First-principles data

Task: estimate the PBEsol result for the (11-20) surface of BNb5Si3 (space group P6_3/mcm).
Answer: surface energy 2.66 J/m²